formula, system, theory, remark, "distance from the C atom to its nearest neighbour, As (charge -2) [Å]"
monoclinic As2Te3, C_i center, r2SCAN+rVV10, this charge state isn't settled, 1.94